Simulation summary

- lithium aluminum lead oxide LiAlPb<sub>2</sub>O<sub>6</sub> (space group Pmm2, orthorhombic): DFT-PBEsol (remark: doubtful) N(E) within ~0.2 eV of E<sub>F</sub> 0.165 states/eV per atom
- W3MoSe6Te2 (space group Pmm2): DFT (LDA) average electron effective mass 0.60 m_e